Simulation summary

Task: estimate the r²SCAN result for AlPt$_{12}$Mo$_3$ in P4/mmm (remark: doubtful).
Answer: E$_f$ -0.32 eV/atom

Q: What does SevenNet-l3i5 (machine-learned potential) give for ScPd6Sb in P4/mmm?
A: The E$_f$ is -0.62 eV/atom.

Q: What does AM05 give for Pt$_3$NiSi$_8$ in Pm-3m ((110) plane strained biaxially by +2.4%, remaining dimensions unchanged)?
A: The calculated energy gap is 0.00 eV.

Q: What does PBEsol give for CdPb$_2$O$_3$ in I4/mmm?
A: The directional harmonic mean hole mass ⟨1/m$_h$*⟩⁻¹ is 0.451 m_e.

Q: What does r²SCAN give for Cd$_2$SnCaO$_4$ in Aem2?
A: The directional harmonic mean hole mass ⟨1/m$_h$*⟩⁻¹ is 0.385 m_e.

Q: What does HSE06@PBE give for K2AgLaCl6 in Fm-3m?
A: The calculated min. direct gap is 5.348 eV.

Task: estimate the HSE06 result for Sc3SbIn2F14 in Imm2 (at 5 GPa).
Answer: calculated min. direct gap 4.894 eV

Q: What does PET-OMAD-S (machine-learned potential) give for AlAgCu$_4$ in C2/m?
A: The V/N is 12.7 A^3/atom.

Task: estimate the PET-MAD-S 1.6+D3(BJ) (machine-learned potential) result for YBaSe$_2$H in P4/mmm (in the unit cell of BaYSe$_2$F).
Answer: elastic modulus C$_{44}$ 18.41 GPa, Hill-averaged Poisson ratio 0.230, aggregate compressional wave velocity V$_P$ 4.242 km/s, polycrystalline transverse sound velocity 2.510 km/s and Debye temperature (elastic) 276.0 K

Task: estimate the AM05+SOC result for V$_2$La$_3$O$_7$ in I4/mmm (remark: not the ground state).
Answer: D(E) averaged from about 0.4 eV below to about 0.4 eV above E$_F$ 0.548 states/eV per atom and largest orbital moment magnitude on any atom 0.015 Bohr magnetons

Q: What does HSE06 give for Cu$_4$BaP$_2$ in R-3m (under biaxial strain of -2% in the (0001) plane)?
A: The calculated energy gap is 0.00 eV.

Task: estimate the r²SCAN result for H$_8$Ni$_3$P$_2$O$_{12}$ in P2$_1$/c.
Answer: lowest optical-branch frequency at the BZ center (negative for an imaginary mode) 89.14 cm^-1

Task: estimate the r²SCAN result for Co$_7$Hf$_2$ in C2/m.
Answer: D(E) averaged from about 0.2 eV below to about 0.2 eV above E$_F$ 0.993 states/eV per atom, spin polarization near the Fermi level -60.46 % and largest single-site spin moment (m$_{max}$) 1.733 Bohr magnetons

Q: What does r²SCAN give for CrW$_2$TiN$_4$ in P3m1 (under biaxial strain of -1.2% in the (0001) plane)?
A: The lattice constant a is 2.804 Å, the unit-cell parameter c is 22.17 Å, the ρ is 11.52 g/cm^3, the average distance from each atom to its closest neighbor is 2.112 Å, the shortest center-to-vertex distance in the Cr coordination polyhedron is 2.021 Å and the d$_{max}$ from Cr to its first coordination shell is 2.109 Å.

Task: estimate the PBEsol result for SnCdPb$_2$Te$_4$ in Cccm (-1.6% uniaxial strain parallel to [100]).
Answer: calculated energy gap 0.00 eV

Task: estimate the r²SCAN result for HgGa4As4S in R3m (+2.4% biaxial strain in the (10-10) plane, other dimensions held) (remark: doubtful: the gap is so narrow that the bands may be inverted).
Answer: CBM effective mass 0.03 m_e